{"compound": "HfNb4O8", "space_group": "Cmce", "method": "r2SCANh", "theoretical bandgap [eV]": 1.49}
{"compound": "intermetallic Tm2NiSn6", "space_group": "Cmmm, #65", "method": "r²SCAN", "density [g/cc]": 8.68, "E_hull (compound itself excluded from the hull) [meV atom⁻¹]": -3, "total density of states (TDOS) at E_F [per eV per atom]": 0.31}